## V_O near the a-Al2O3/a-InGa3Zn2O8 interface, 0.3 Å into the amorphous InGa3Zn2O8 from interface 1, total charge 0, reaction: the O vacancy + H2 → 2 H on its cations
RPBE + transition-state theory with a kT/h prefactor results
remark: one path at one site in one model; not checked against measurements
lg(kf/s⁻¹), ZPE-corrected, at 125 °C: -3.2
lg(kf/s⁻¹), ZPE-corrected, at 400 °C: 3.6

## gas-phase dissociative ionization e⁻ + NHiPr → MeCH=NH + CH3⁺ + 2 e⁻, parent molecule: isopropylaminyl radical
PBE0-D3(BJ)//ωB97X-D3(BJ) results
remark: not checked against measurements
0 K thermochemical limit for the reaction: 10.82 eV

## β-Ga2O3 [C2/m], C on O's site next to interstitial H, charge -1, at a 3-fold site of O, Cs symmetry, local vibrational mode: the 3rd highest of 4, a bend or wag of H across its bond to C
r²SCAN results
harmonic frequency ω: 877 cm⁻¹
harmonic vibrational wavenumber after ¹²C → ¹³C isotopic substitution of the defect's C: 874 cm⁻¹

## gaseous Ga(OSiH3), name: (siloxo)gallium
ωB97M-V//ωB97X-D3(BJ) results
remark: more diffuse functions might bind the anion more; the ion is at best metastable
gallium 4p content of the orbital containing the added electron in the relaxed negative ion: 95 %
RMS radius of the excess-electron orbital in the relaxed anion: 2.8 Å

## clean tungsten (110) surface, MoCl5 adsorbed on a full inhibitor layer of isopropanol (bound by iPrOH → C3H7O* + ½ H2; 4.0 per nm²), less one molecule per cell,, surface cell area 1.48 nm²
transition-state theory on r²SCAN+rVV10 results
remark: not checked against measurements; with estimated vibrations
Arrhenius E_des for intact molecular desorption at 400 °C: 5.20 eV
log10 of the pre-exponential factor for molecular desorption in s⁻¹ at 400 °C: 18.7
base-10 logarithm of the rate constant for desorption of the intact molecule in s⁻¹ at 250 °C: -31.4
base-10 logarithm of the rate constant for desorption of the intact molecule in s⁻¹ at 400 °C: -20.2
base-10 logarithm of the rate constant for desorption of the intact molecule in s⁻¹ at 550 °C: -13.1

## O vacancy near the interface of HfO2/SiO2 on the Si(001) substrate, 0.3 Å into the Si from interface 1, the upper (001) face of Si against SiO2, total charge 0, reaction: Si-Si + H2O → Si-OH + H-Si
r²SCAN+rVV10 results
remark: one path at one site in one model; not checked against measurements
Ea (forward): 3.23 eV
ETS − EFS: 1.61 eV
EFS − EIS: 1.62 eV

## a-SiO2 with an OH site density of 4.1 sites/nm², reaction Ru(C6H6)(chd) → Ru(C6H6)* + chd (Ru(C6H6)(chd) = (benzene)(1,3-cyclohexadiene)ruthenium) at a full inhibitor layer of (dimethylamino)trimethylsilane (bound by SiMe3(NMe2) + H* → SiC3H9* + C2H7N; 2.8 per nm²), lateral cell area 1.45 nm², under 10 Pa of gas
transition-state theory on r²SCAN+rVV10 results
remark: not checked against measurements; a higher saddle may lie on the way; from a constrained structure, not a true saddle; one patch of a glass that a learned potential made; the constraint may raise the top; the slab has a lower form; the true top may be higher; with estimated vibrations
activation energy of the reaction from the adsorbed state, from the local Arrhenius slope at 250 °C: 4.49 eV
log10 of the forward prefactor in s⁻¹ at 250 °C, with the adsorbed state as the initial state: 12.8
log10 of the first-order rate constant for reaction of the adsorbed species, in s⁻¹, at 250 °C: -30.4
log10 of the fraction of impinging molecules that react at 250 °C: -43.3

## tantalum (Ta) [Im-3m], [001] step on the (110) surface, unreconstructed, monatomic step, from vicinal (320), terrace width 11.6 Å
r²SCAN+rVV10 on rescaled PBEsol geometries results
remark: such dipoles came out smaller than the few measured ones
step-edge dipole p_step per unit cell along the step (positive if the work function drops): 0.504 D

## (001) slab of Hf0.5Zr0.5O2 in the polar orthorhombic Pca2_1 phase between the NiO2 faces of shorted LaNiO3(001) electrodes, 8 cation planes thick, ordered alloy, cubic perovskite LaNiO3 strained to fit the film, abrupt single-domain model, polarization counted from cubic fluorite, at the interface that the polarization points toward
r²SCAN+rVV10 results
remark: not checked against measurements; the electrode is strained by up to 6.2%; an electrode reconstructed
distance between the film's outermost cation plane and the first electrode plane: 1.84 Å
out-of-plane buckling of the electrode's atomic layer adjacent to the film: 0.71 Å
electrode Bader charge (half nearest the interface): -3.89 e/nm²
mean O Bader charge (outermost O sites of the film): -1.15 e
maximum protrusion of film oxygen beyond the film's outermost cations: 0.14 Å

## gaseous CHFBr2, name: dibromofluoromethane
binary-encounter-Bethe (BEB) theory on Hartree-Fock orbitals with an ωB97M-V threshold results
remark: not checked against measurements
total electron impact ionisation cross-section at 12 eV: 0.227 Å²
total electron impact ionisation cross-section at 15 eV: 1.61 Å²
total electron impact ionisation cross-section at 20 eV: 3.91 Å²
total electron impact ionisation cross-section at 30 eV: 7.08 Å²
total electron impact ionisation cross-section at 50 eV: 9.70 Å²
total electron impact ionisation cross-section at 70 eV: 10.2 Å²

## SiF2 adsorbed on Ru(0001), with a full layer of H in fcc hollows, coverage 0.99 per nm², intact
vdW-DF2 results
remark: a bond of the surface opens
shortest bond from adsorbate Si to surface Ru: 2.36 Å

## gas-phase reaction Ru(Me-amd)2(CO)2 → Ru(Me-amd)(CH3)(CO)2 + CH3NCNCH3, Me-amd: N,N'-dimethylacetamidinate
r²SCAN-D4//PBE0-D3(BJ) results
remark: not checked against measurements
enthalpy change for the reaction at 298 K: 197.9 kJ/mol

## hole-induced peroxide defect (self-trapped holes, net charge +2) in underdense amorphous InGaZnO4 (4.75 g/cm³), on atoms no more than a few Å from an O site at the VB top that originally had Zn–O bonds of 1.85 and 1.91 Å and one In–O bond of 2.08 Å
DD-PBE0 results
remark: a learned potential made the glass; not checked against measurements, and a related check on crystals missed; one site in one model; includes a lasting rearrangement of the glass
E_CBM - E(0/2+): 2.71 eV
E(0/2+) - E_VBM: 1.55 eV

## HF-induced splitting of Ga(OH)2(H2O)-PH2 (GaP model cluster) at its Ga–P bond under aqueous conditions, with 4 extra explicit water molecules and 1 M etchant, route where the new group first attaches to the metal
ωB97M-V/C-PCM//B3LYP-D4 results
remark: this method missed its lab check; the change with temperature is unreliable; the metal has fewer neighbors than in many solids, so may react far more easily than its film; the metal may hold too few waters; ωB97M-V's barriers on metals are below measured ones
log10 of the Eyring rate constant per bond (s⁻¹) at 80 °C and 1 M etchant: 0.9

## pair of neutral Sr and Mo atoms in vacuum, lowest potential curve found, separated-atom asymptote set to zero
scalar-relativistic PBE0 results
remark: not checked against measurements
interatomic potential energy U(r) at r = 0.3 Å: 9799.1 eV
interatomic potential energy U(r) at r = 0.4 Å: 4653.1 eV
interatomic potential energy U(r) at r = 0.45 Å: 3333.8 eV
interatomic potential energy U(r) at r = 0.5 Å: 2378.4 eV
interatomic potential energy U(r) at r = 0.6 Å: 1309.0 eV
interatomic potential energy U(r) at r = 0.7 Å: 785.6 eV

## Cl substituting for Al at the coincidence interface of Al3Sc(111) with two sheets of graphene, 1 solute atom/0.87 nm², supercell matching 3:16 surface cells, rotation θ = 30°, ε(graphene) = 1.8%, 1.8%
r²SCAN+rVV10 results
remark: the same calculation in r2SCAN missed its lab check; an idealized interface, with no sites tried inside the graphene
effect of solute on work of separation, per solute atom, Rice-Wang (positive = cohesion-enhancing, negative = embrittling), Al3Sc-side fracture surface carrying the solute: -0.65 eV
ΔW_sep (solute on the Al3Sc fracture surface): -0.12 J m-2

## aluminum nitride (AlN) [P63mc], Mg substituting for Al at an a-type threading edge dislocation (TED), Burgers vector 1/3⟨11-20⟩, line along [0001], glide plane (1-100), core structure: 4 ring, one defect per 10.0 Å of line
r²SCAN results
remark: this method missed its lab check in Si; the clean core has a lower form, which was corrected for
defect–dislocation binding energy at EF = EV + 0.56 eV, positive for attraction: 1.95 eV
defect–dislocation binding energy at EF = EV + 3.09 eV, positive for attraction: 1.60 eV

## decomposition of surface-bound SiH3SiH2 to surface-bound SiH3 and SiH2 on silicon-terminated tetragonal WSi2(112)
harmonic transition-state theory on rev-vdW-DF2 results
remark: this method missed its lab check on barriers; no saddle, as the path falls straight to the products
log10 kf(200 °C) in s⁻¹: 8.0
log10 kf(300 °C) in s⁻¹: 8.7
log10 kf(400 °C) in s⁻¹: 9.2
common logarithm of the rate constant of the back reaction in s⁻¹ per site, at 300 °C and unit coverages: 4.1

## an isolated pair of neutral Mo and Ta atoms, lowest electronic state found, head-on collision, by centre-of-mass energy
scalar-relativistic r²SCAN results
remark: not checked against measurements; lacks spin-orbit coupling, which matters here
minimum approach distance at an energy of 1 eV: 1.680 Å
minimum approach distance at an energy of 3 eV: 1.626 Å
minimum approach distance at an energy of 10 eV: 1.512 Å
minimum approach distance at an energy of 30 eV: 1.357 Å
minimum approach distance at an energy of 100 eV: 1.143 Å

## a-In-Zn-O (cation ratio In:Zn = 5:1), O atom (bonded to 4 In; 2.94 Å from the defect) at interstitial H (charge -1; as a hydroxyl; nearest metals In at 2.6 Å, In at 2.7 Å, In at 2.8 Å, In at 2.9 Å and In at 2.9 Å)
r²SCAN results
remark: not checked against measurements; a learned potential made the glass; it may ionize in a larger cell; metals trap two of the electrons, and in HSE06 such forms are almost never as stable as charge +1; includes a lasting rearrangement of the glass; without the cell's charged background, about 0.2 eV higher per unit of positive charge; with the core hole its sign may differ
initial-state O 1s core-level binding energy shift relative to the O average in the defect-free film: 0.32 eV
O 1s BE shift (initial state only, same atom, defective minus pristine): -0.37 eV

## the fcc Cu(111) / hcp Ru(10-10) junction, listed from the bottom up, matched at 10:5 surface cells, strained by up to 1.8%, each crystal's close-packed rows turned from the last one's by 19°
PBEsol + Landauer transport results
remark: the same calculation in r2SCAN missed its lab check; an idealized interface
area-specific resistance: 1.05 fΩ m²
average electron reflection coefficient, incident from the bottom Cu: 51.2 %
mean electron reflection probability for incidence from the upper Ru: 62.0 %
conductance per area from the Landauer formula: 0.5412 ×10¹⁵ S/m²

## halite-type Al0.75Sc0.25N with lanthanum replacing 2.08% of the host cations, no applied stress, one SQS realization with cell contents Al35Sc12LaN48
GGA-PBEsol results
remark: the same calculation in r2SCAN+rVV10 missed its lab check
energy difference from the wurtzite phase, E − E_wurtzite: 130.7 meV per formula unit

## fragmentation of the cyclic adsorbate CH(SiI3)CHCHCHCH into Cp and SiI3 adspecies on the silicon-terminated (112) facet of tetragonal MoSi2
harmonic transition-state theory on rev-vdW-DF2 results
remark: this method missed its lab check on barriers
log10 kf(200 °C) in s⁻¹: 2.0
log10 kf(300 °C) in s⁻¹: 4.2
log10 kf(400 °C) in s⁻¹: 5.7
log10 of the reaction probability per incident gas molecule at 300 °C: 0.0

## the gas-phase ion-pair formation e⁻ + InMe(NH2)2 → In(NH2)2⁺ + CH3⁻ + e⁻
CCSD(T)//ωB97X-D3(BJ) results
remark: not checked against measurements
0 K thermochemical limit for the reaction: 9.39 eV

## B19 MoPt
RPBE + Boltzmann transport results
remark: the same calculation in r2SCAN missed its lab check
phonon-limited electrical resistivity along a at 295 K: 20.4 uOhm cm
b-axis phonon-limited resistivity at 295 K: 18.3 uOhm cm
ρph along the c axis at 295 K: 40.6 uOhm cm
direction-averaged phonon-limited resistivity at 295 K: 23.4 uOhm cm

## a-Al2O3 with an OH site density of 7.2 sites/nm², MoO2Cl2 adsorbed on a full inhibitor layer of dichlorodimethylsilane (bound by SiMe2Cl2 + H* → SiC2H6Cl* + HCl; 3.6 per nm²), less one molecule per cell,, surface cell area 1.11 nm²
transition-state theory on optB88-vdW//r²SCAN+rVV10 results
remark: not checked against measurements; one patch of a glass that a learned potential made; the slab has a lower form; with estimated vibrations
Arrhenius E_des for intact molecular desorption at 400 °C: 0.65 eV
base-10 logarithm of the rate constant for desorption of the intact molecule in s⁻¹ at 250 °C: 10.1
base-10 logarithm of the rate constant for desorption of the intact molecule in s⁻¹ at 400 °C: 11.5
base-10 logarithm of the rate constant for desorption of the intact molecule in s⁻¹ at 550 °C: 12.4

## the gas-phase dissociation BMeI2 → BI2 + CH3
PBE0-D3(BJ)//ωB97X-D3(BJ) results
remark: not checked against measurements
bond dissociation energy at 0 K: 4.27 eV

## H loss from cyclic CH2CH2CH2CH2CH2* to cyclic CH2CH2CH2CH2CH* and adsorbed H on Si-terminated NbSi2(10-12)
harmonic transition-state theory on optB88-vdW//rev-vdW-DF2 results
remark: the same calculation in rev-vdW-DF2 missed its lab check on barriers
log10 kf(200 °C) in s⁻¹: -1.3
log10 kf(300 °C) in s⁻¹: 0.9
log10 kf(400 °C) in s⁻¹: 2.5
common logarithm of the rate constant of the back reaction in s⁻¹ per site, at 300 °C and unit coverages: -0.8
log10 of the reaction probability per incident gas molecule at 300 °C: -10.4

## Pd2Zn [Pnma]
rev-vdW-DF2 results
maximum phonon frequency without non-analytical term correction (NAC): 235 cm⁻¹
zero-point vibrational energy (ZPVE): 0.027 eV/atom
vibrational contribution to the molar entropy at 298 K, per mole of formula units: 109.7 J/(mol K)

## O in place of one Si atom in the top plane of the Ru/Si-terminated CsCl-type RuSi(110) surface, optimized geometry has O off its nominal site
BEEF-vdW on rescaled rev-vdW-DF2 geometries results
remark: the same calculation in rev-vdW-DF2 missed its lab check on pure metals; metastable, as the impurity lies lower away from the site
substitution energy of O for Si (O referenced to gas-phase H2O minus H2, Si to solid Si): 1.98 eV
ΔE_seg (this site minus the equivalent site at 4.2 Å depth): -1.64 eV

## Si(001) with an overlayer of SiO2, O atom (bonded to 1 P at 1.61 Å and 1 Si at 1.61 Å with an angle of 173°; bonded to the added P; 3.8 Å into the amorphous SiO2 from the interface) at a Si dangling bond (backed by three O) with P in place of the Si (charge 0; 3.1 Å into the amorphous SiO2 from the interface) in a stack
PBEsol ΔSCF on HSE06 geometries results
remark: atoms' shifts narrowly missed their lab check; one small model of the interface
EB(O 1s, with defect) − EB(O 1s, same atom without defect): 0.02 eV
contribution of initial-state effects to the oxygen 1s XPS shift compared with the same atom without the defect: 0.30 eV
final-state contribution to the O 1s core-level shift relative to the same atom without the defect: -0.28 eV

## zinc-blende GaAs [F-43m], Al on Ga's site, with the pure elements as reservoirs
rev-vdW-DF2 with HSE06 band edges results
remark: not checked against measurements
defect formation energy with EF halfway between the VBM and CBM: -0.34 eV
ground-state defect charge for EF − EV = Eg/2: 0.00 e